Calculations on the reaction Hf(NH2)CpCl3* → HfCp(NH)Cl3* + H* on Hf/N-terminated HfN(100) with rev-vdW-DF2 yield a TS N···H distance (bond cleavage) of 1.40 angstrom, a magnitude of the imaginary vibrational wavenumber at the saddle point, slab kept rigid of 1397 cm⁻¹, a net Bader charge of the adsorbate at the transition state of -0.99 e and a zero-point energy correction to the forward activation energy of -0.14 eV.